Relaxed structures from a DFT study of one triplet O2 molecule in amorphous SiOₓ with x = 1.75 (modelled as Si40O70)

They can include metastable forms, forms that only their symmetry keeps from distorting, and reference structures, such as a clean host or a free molecule. Many lattices were held, and may come from another functional. Learned potentials proposed many of the starting structures, and made any amorphous part.

A cell of the film with one added O2 (72 O and 40 Si atoms, net moment 2 μB), relaxed in r2SCAN+rVV10:
112
Lattice="11.761 0.0238 -0.1017 0.0239 11.9247 -0.0263 -0.1014 -0.0263 11.8076" pbc="T T T"
Si 3.405 4.849 0.143
Si 7.542 3.271 0.275
Si 5.551 5.668 0.457
O 6.404 4.315 0.697
Si 1.785 10.822 0.709
O 10.601 0.654 0.79
Si 0.462 0.864 0.929
O 9.841 7.329 1.043
Si 9.674 11.271 0.997
O 11.02 3.838 1.168
O 1.466 7.412 1.435
O 7.917 2.322 1.515
O 2.661 5.087 1.574
O 5.666 6.548 1.815
O 10.594 10.207 1.784
O 8.342 11.664 1.818
Si 1.572 6.033 2.323
O 0.861 1.488 2.359
Si 11.431 4.709 2.506
Si 7.892 1.112 2.582
Si 9.589 7.133 2.643
Si 2.262 10.139 2.892
O 10.216 5.678 3.033
O 8.008 7.133 2.952
O 3.506 9.101 3.119
O 6.385 0.992 3.171
Si 6.479 6.684 3.2
Si 10.988 9.792 3.302
O 10.275 8.343 3.514
O 0.839 9.586 3.518
O 2.646 11.484 3.695
O 8.987 1.323 3.766
Si 0.422 1.992 3.833
O 0.016 3.576 3.761
O 2.072 6.449 3.809
O 6.479 5.243 3.95
O 5.706 7.828 4.048
O 10.51 11.037 4.262
Si 4.434 8.753 4.41
Si 10.341 0.757 4.491
Si 5.885 1.276 4.69
O 1.762 1.804 4.745
O 4.285 1.128 4.945
Si 2.761 0.546 4.978
O 6.388 2.776 5.04
O 4.922 10.131 5.096
Si 5.961 4.326 5.17
O 4.337 4.356 5.256
Si 2.38 6.786 5.365
O 3.485 7.98 5.468
O 6.611 0.139 5.612
O 10.214 1.141 6.073
O 1.021 7.266 6.125
Si 5.753 10.876 6.26
O 2.314 11.655 6.286
Si 3.338 4.979 6.395
O 6.577 4.956 6.541
O 10.148 4.983 6.517
O 2.149 4.016 6.882
O 6.576 9.751 7.047
O 0.788 2.001 7.266
O 4.807 11.61 7.339
Si 11.18 1.204 7.382
O 10.812 4.76 7.522
O 1.478 9.444 7.509
Si 0.882 7.949 7.584
Si 1.536 11.048 7.586
O 0.004 11.583 7.644
O 4.248 5.121 7.75
O 3.48 1.928 7.82
Si 2.067 2.755 7.866
O 11.087 7.94 7.906
Si 5.85 5.268 7.951
O 8.491 8.51 8.133
Si 4.729 0.99 8.298
O 6.104 1.824 8.268
O 6.042 6.776 8.46
Si 7.256 9.503 8.479
O 8.535 2.709 8.655
O 1.732 7.083 8.661
Si 9.933 8.524 8.853
O 2.249 11.447 8.991
O 6.413 4.274 9.091
O 7.838 10.905 9.071
Si 9.941 2.066 9.175
Si 7.017 2.775 9.204
O 10.307 10.058 9.243
O 1.756 3.078 9.419
O 6.268 8.955 9.648
O 4.542 0.443 9.813
Si 5.537 7.523 9.812
O 3.933 7.749 9.922
Si 9.219 11.064 9.904
O 9.636 0.671 9.95
Si 2.438 7.119 10.128
O 9.701 7.691 10.215
Si 3.012 0.187 10.289
O 10.588 3.087 10.267
O 2.576 5.602 10.712
Si 2.155 2.272 10.783
O 6.987 2.371 10.781
O 10.854 5.563 11.099
O 5.999 6.623 11.078
O 9.061 10.591 11.435
Si 10.297 4.106 11.494
Si 10.568 7.127 11.453
O 0.807 1.945 11.634
O 3.176 3.229 11.623
O 2.993 11.147 11.572
O 8.697 4.164 11.671
Si 0.94 7.967 11.746
O 0.874 9.596 11.761

A cell of the film with one added O2 (72 O and 40 Si atoms, net moment 2 μB), relaxed in r2SCAN+rVV10:
112
Lattice="11.761 0.0238 -0.1017 0.0239 11.9247 -0.0263 -0.1014 -0.0263 11.8076" pbc="T T T"
Si 3.418 4.842 0.159
Si 7.55 3.252 0.286
O 5.976 10.748 0.419
Si 5.566 5.655 0.47
O 6.417 4.3 0.712
Si 1.79 10.811 0.721
O 10.611 0.645 0.804
Si 0.473 0.855 0.942
O 5.935 9.647 0.953
Si 9.69 11.26 1.016
O 9.851 7.325 1.054
O 11.036 3.833 1.172
O 7.925 2.298 1.522
O 1.475 7.408 1.451
O 2.679 5.087 1.591
O 5.674 6.532 1.829
O 10.618 10.193 1.791
O 8.371 11.646 1.86
Si 1.585 6.029 2.337
O 0.873 1.479 2.371
Si 11.445 4.703 2.513
Si 7.905 1.1 2.602
Si 9.599 7.126 2.653
Si 2.27 10.13 2.906
O 10.229 5.671 3.039
O 8.018 7.122 2.96
O 3.512 9.092 3.133
O 6.396 0.974 3.185
Si 6.488 6.676 3.211
Si 10.999 9.784 3.314
O 10.282 8.336 3.526
O 0.849 9.579 3.539
O 2.656 11.479 3.703
O 8.995 1.328 3.786
Si 0.432 1.985 3.843
O 0.026 3.569 3.767
O 2.08 6.445 3.825
O 6.485 5.238 3.968
O 5.72 7.826 4.054
O 10.516 11.032 4.266
Si 4.446 8.746 4.42
Si 10.349 0.752 4.503
Si 5.894 1.267 4.702
O 1.771 1.798 4.757
Si 2.77 0.539 4.988
O 4.294 1.12 4.955
O 6.395 2.768 5.046
O 4.933 10.125 5.106
Si 5.966 4.317 5.183
O 4.342 4.346 5.271
Si 2.391 6.782 5.38
O 3.504 7.969 5.481
O 6.62 0.133 5.628
O 10.223 1.128 6.086
O 1.036 7.268 6.141
Si 5.762 10.868 6.272
O 2.323 11.649 6.295
Si 3.343 4.971 6.409
O 6.581 4.941 6.556
O 2.154 4.008 6.897
O 6.585 9.744 7.059
O 0.789 1.997 7.287
Si 11.186 1.19 7.395
O 4.813 11.598 7.351
O 1.501 9.439 7.528
Si 0.9 7.947 7.602
Si 1.548 11.043 7.597
O 0.013 11.571 7.652
O 3.488 1.919 7.829
O 4.253 5.112 7.765
Si 2.076 2.746 7.881
O 11.106 7.944 7.931
Si 5.855 5.256 7.966
O 8.508 8.512 8.143
Si 4.736 0.98 8.308
O 6.111 1.814 8.276
O 6.051 6.763 8.475
Si 7.267 9.497 8.491
O 8.541 2.7 8.67
O 1.75 7.077 8.676
Si 9.947 8.527 8.87
O 2.256 11.452 9.002
O 6.415 4.261 9.108
O 7.841 10.9 9.09
Si 9.945 2.055 9.189
Si 7.021 2.763 9.216
O 10.314 10.062 9.266
O 1.773 3.071 9.435
O 6.283 8.942 9.659
O 4.551 0.435 9.825
Si 5.552 7.51 9.829
O 3.949 7.74 9.945
Si 9.219 11.061 9.926
O 9.635 0.669 9.976
Si 2.452 7.112 10.145
O 9.71 7.695 10.231
Si 3.021 0.181 10.303
O 10.602 3.086 10.267
O 2.587 5.593 10.728
Si 2.166 2.264 10.8
O 6.989 2.355 10.793
O 10.852 5.558 11.104
O 6.019 6.609 11.093
Si 10.306 4.097 11.5
Si 10.576 7.122 11.464
O 9.057 10.588 11.458
O 0.815 1.935 11.645
O 3.183 3.221 11.645
O 2.995 11.135 11.58
O 8.706 4.141 11.681
Si 0.95 7.957 11.76
O 0.88 9.586 11.771

A cell of the film with one added O2 (72 O and 40 Si atoms, net moment 2 μB), relaxed in r2SCAN+rVV10:
112
Lattice="11.761 0.0238 -0.1017 0.0239 11.9247 -0.0263 -0.1014 -0.0263 11.8076" pbc="T T T"
O 0.979 9.629 -0.022
Si 3.403 4.862 0.112
Si 7.534 3.263 0.292
Si 5.548 5.665 0.467
O 6.392 4.305 0.706
Si 1.799 10.828 0.727
O 10.616 0.654 0.792
Si 0.476 0.87 0.948
Si 9.698 11.265 1.002
O 9.854 7.333 1.053
O 11.018 3.825 1.196
O 1.483 7.409 1.434
O 7.897 2.308 1.532
O 2.641 5.068 1.539
O 3.938 1.478 1.8
O 5.663 6.535 1.831
O 10.621 10.209 1.796
O 8.362 11.654 1.818
Si 1.583 6.026 2.317
O 0.859 1.479 2.388
O 4.058 2.527 2.42
Si 11.442 4.706 2.524
Si 7.916 1.096 2.596
Si 9.599 7.132 2.651
Si 2.28 10.138 2.908
O 10.229 5.679 3.046
O 8.016 7.123 2.953
O 3.533 9.109 3.124
O 6.429 0.947 3.221
Si 6.487 6.676 3.21
Si 11.01 9.787 3.312
O 10.282 8.343 3.522
O 0.86 9.569 3.527
O 2.655 11.474 3.729
O 9.032 1.32 3.756
O 0.038 3.579 3.782
O 2.11 6.436 3.798
Si 0.448 1.996 3.864
O 6.486 5.236 3.964
O 5.726 7.827 4.057
O 10.541 11.032 4.275
Si 4.455 8.756 4.419
Si 10.366 0.75 4.512
Si 5.921 1.259 4.73
O 1.812 1.819 4.745
Si 2.786 0.545 5.002
O 4.32 1.1 4.982
O 6.412 2.767 5.056
O 4.944 10.13 5.114
Si 5.975 4.316 5.185
O 4.351 4.335 5.274
Si 2.401 6.782 5.357
O 3.499 7.981 5.468
O 6.64 0.131 5.667
O 10.195 1.114 6.093
O 1.038 7.26 6.11
Si 5.762 10.869 6.292
O 2.315 11.671 6.309
Si 3.354 4.979 6.403
O 6.587 4.954 6.554
O 2.155 4.033 6.895
O 6.569 9.736 7.08
O 0.761 2.033 7.214
Si 11.174 1.217 7.389
O 4.808 11.605 7.363
O 1.454 9.452 7.481
Si 0.886 7.949 7.566
Si 1.537 11.05 7.6
O 0.017 11.61 7.685
O 3.459 1.921 7.822
Si 2.047 2.753 7.85
O 4.26 5.126 7.76
O 11.093 7.916 7.897
Si 5.861 5.272 7.965
O 8.502 8.499 8.141
Si 4.718 0.996 8.307
O 6.087 1.841 8.275
O 6.052 6.78 8.475
Si 7.273 9.494 8.501
O 1.755 7.11 8.649
O 8.531 2.692 8.675
Si 9.948 8.503 8.852
O 2.266 11.414 9.005
O 6.425 4.28 9.108
O 7.865 10.896 9.081
Si 9.943 2.062 9.193
Si 7.012 2.774 9.218
O 10.331 10.036 9.244
O 1.7 3.045 9.402
O 6.297 8.951 9.681
O 4.537 0.462 9.828
Si 5.551 7.526 9.83
O 3.949 7.771 9.931
Si 9.249 11.047 9.908
O 9.667 0.655 9.954
Si 2.449 7.149 10.12
O 9.719 7.67 10.216
Si 3.01 0.18 10.299
O 10.58 3.082 10.291
O 2.578 5.627 10.69
Si 2.143 2.27 10.769
O 6.983 2.366 10.795
O 10.861 5.552 11.13
O 6.006 6.621 11.095
O 9.095 10.576 11.441
O 3.188 3.255 11.539
Si 10.294 4.097 11.523
Si 10.581 7.121 11.464
O 3.004 11.142 11.582
O 0.824 1.968 11.671
O 8.694 4.156 11.7
Si 0.95 7.975 11.751

A cell of the film with one added O2 (72 O and 40 Si atoms, net moment 2 μB), relaxed in r2SCAN+rVV10:
112
Lattice="11.761 0.0238 -0.1017 0.0239 11.9247 -0.0263 -0.1014 -0.0263 11.8076" pbc="T T T"
Si 3.45 4.791 0.117
Si 7.585 3.209 0.249
Si 5.596 5.607 0.434
O 6.45 4.254 0.673
Si 1.831 10.763 0.685
O 10.647 0.595 0.762
Si 0.508 0.804 0.904
O 9.884 7.274 1.016
O 6.514 9.347 0.99
Si 9.72 11.213 0.973
O 11.069 3.782 1.137
O 5.728 10.272 1.155
O 1.51 7.355 1.411
O 7.959 2.259 1.488
O 2.708 5.031 1.549
O 5.696 6.475 1.798
O 10.641 10.145 1.753
O 8.398 11.608 1.806
O 0.906 1.427 2.335
Si 1.619 5.976 2.299
Si 11.479 4.652 2.477
Si 7.939 1.057 2.562
Si 9.631 7.074 2.615
O 8.05 7.066 2.92
Si 2.304 10.081 2.869
O 10.264 5.621 3.002
O 6.431 0.931 3.15
O 3.542 9.04 3.101
Si 6.52 6.626 3.175
Si 11.029 9.735 3.273
O 10.313 8.286 3.487
O 0.879 9.531 3.494
O 9.032 1.276 3.745
O 0.061 3.518 3.73
O 2.69 11.427 3.671
Si 0.467 1.934 3.807
O 2.119 6.393 3.785
O 6.517 5.191 3.937
O 5.757 7.783 4.014
O 10.548 10.981 4.229
Si 4.479 8.697 4.386
Si 10.384 0.701 4.466
Si 5.93 1.219 4.667
O 1.807 1.749 4.72
O 4.33 1.071 4.92
Si 2.806 0.49 4.953
O 6.432 2.719 5.015
O 4.963 10.077 5.071
O 4.377 4.293 5.241
Si 6.002 4.268 5.152
Si 2.427 6.729 5.341
O 3.542 7.914 5.447
O 6.654 0.082 5.591
O 10.257 1.077 6.049
O 1.072 7.218 6.1
Si 5.795 10.819 6.237
O 2.358 11.602 6.262
Si 3.378 4.922 6.376
O 6.616 4.894 6.525
O 2.188 3.962 6.865
O 6.616 9.692 7.023
O 0.824 1.95 7.245
O 4.848 11.551 7.315
Si 11.221 1.144 7.357
O 1.53 9.39 7.487
Si 0.933 7.897 7.561
Si 1.583 10.994 7.562
O 0.05 11.526 7.62
O 4.287 5.069 7.731
O 3.522 1.871 7.796
Si 2.109 2.697 7.844
Si 5.889 5.21 7.934
O 11.139 7.89 7.889
O 8.538 8.459 8.106
O 6.146 1.766 8.241
Si 4.772 0.932 8.273
O 6.087 6.717 8.443
Si 7.299 9.447 8.454
O 8.575 2.654 8.633
O 1.784 7.029 8.636
Si 9.979 8.473 8.829
O 7.877 10.851 9.046
O 2.294 11.397 8.967
O 6.447 4.213 9.075
Si 9.98 2.008 9.15
Si 7.056 2.716 9.18
O 10.349 10.008 9.223
O 1.802 3.019 9.398
O 6.315 8.898 9.626
O 4.588 0.385 9.79
Si 5.586 7.465 9.795
O 9.673 0.618 9.931
O 3.982 7.693 9.908
Si 9.256 11.011 9.881
Si 2.485 7.062 10.105
O 10.636 3.035 10.232
O 9.745 7.641 10.191
Si 3.058 0.131 10.266
O 2.62 5.543 10.687
Si 2.2 2.213 10.761
O 7.027 2.308 10.757
O 10.893 5.508 11.07
O 6.05 6.564 11.06
Si 10.611 7.072 11.427
O 9.093 10.539 11.413
Si 10.342 4.048 11.464
O 3.037 11.088 11.546
O 0.852 1.887 11.61
O 3.221 3.17 11.601
O 8.742 4.098 11.642
Si 0.985 7.908 11.722
O 0.919 9.537 11.737

A cell of the film with one added O2 (72 O and 40 Si atoms, net moment 2 μB), relaxed in r2SCAN+rVV10:
112
Lattice="11.761 0.0238 -0.1017 0.0239 11.9247 -0.0263 -0.1014 -0.0263 11.8076" pbc="T T T"
O 8.768 4.208 -0.071
Si 1.018 8.018 0.01
O 0.946 9.647 0.025
Si 3.377 4.876 0.213
Si 7.509 3.295 0.347
Si 5.525 5.696 0.526
O 6.379 4.345 0.778
Si 1.754 10.849 0.782
O 10.567 0.678 0.873
Si 0.429 0.888 1.003
O 9.817 7.355 1.111
Si 9.643 11.292 1.074
O 10.995 3.871 1.228
O 1.441 7.44 1.507
O 7.886 2.341 1.583
O 2.636 5.116 1.645
O 5.633 6.582 1.88
O 10.566 10.229 1.857
O 8.309 11.683 1.894
O 0.833 1.513 2.431
Si 1.547 6.061 2.395
Si 11.404 4.737 2.571
Si 7.861 1.135 2.652
Si 9.561 7.159 2.709
O 7.979 7.157 3.015
Si 2.232 10.168 2.965
O 10.188 5.704 3.099
O 6.354 1.014 3.243
O 3.478 9.133 3.191
Si 6.448 6.715 3.265
Si 10.96 9.817 3.375
O 10.245 8.367 3.585
O 0.811 9.612 3.594
O 8.958 1.349 3.834
O -0.016 3.602 3.824
O 2.615 11.515 3.768
Si 0.391 2.019 3.903
O 2.047 6.475 3.882
O 6.439 5.275 4.016
O 5.684 7.865 4.112
O 10.48 11.062 4.332
Si 4.409 8.785 4.48
Si 10.31 0.783 4.561
Si 5.856 1.306 4.76
O 1.732 1.837 4.816
Si 2.732 0.579 5.048
O 4.256 1.16 5.014
O 6.361 2.806 5.103
Si 5.929 4.355 5.236
O 4.895 10.162 5.169
O 4.305 4.378 5.331
Si 2.358 6.814 5.436
O 3.467 8.004 5.538
O 6.58 0.173 5.687
O 10.177 1.164 6.143
O 1.002 7.301 6.195
Si 5.723 10.909 6.334
O 2.288 11.692 6.357
Si 3.31 5.006 6.471
O 6.549 4.986 6.604
O 2.116 4.052 6.963
O 6.547 9.787 7.123
O 0.74 2.043 7.337
O 10.482 4.765 7.45
O 4.772 11.64 7.411
Si 11.144 1.227 7.45
O 1.469 9.476 7.578
Si 0.866 7.986 7.654
Si 1.511 11.08 7.655
O -0.022 11.609 7.703
O 4.226 5.146 7.823
O 3.435 1.955 7.891
Si 2.026 2.786 7.94
O 9.563 5.413 7.935
Si 5.829 5.296 8.018
O 11.072 7.989 7.976
O 8.47 8.549 8.2
O 6.057 1.861 8.337
Si 4.687 1.02 8.368
O 6.021 6.805 8.526
Si 7.232 9.537 8.553
O 8.495 2.702 8.73
O 1.71 7.113 8.731
Si 9.912 8.562 8.921
O 2.213 11.483 9.065
Si 9.909 2.08 9.25
O 6.4 4.305 9.157
O 7.811 10.938 9.15
Si 6.98 2.797 9.276
O 10.283 10.095 9.317
O 1.718 3.106 9.495
O 6.248 8.98 9.72
O 4.506 0.474 9.885
Si 5.517 7.548 9.88
O 9.614 0.696 10.047
O 3.912 7.774 9.991
Si 9.191 11.091 9.985
Si 2.416 7.148 10.198
O 10.557 3.121 10.322
O 9.679 7.729 10.284
Si 2.977 0.217 10.364
O 2.549 5.629 10.782
Si 2.118 2.299 10.858
O 6.94 2.4 10.855
O 5.977 6.644 11.145
O 10.817 5.592 11.155
Si 10.543 7.155 11.519
O 9.03 10.61 11.514
Si 10.266 4.133 11.555
O 2.961 11.175 11.645
O 0.769 1.97 11.706
O 3.141 3.256 11.697
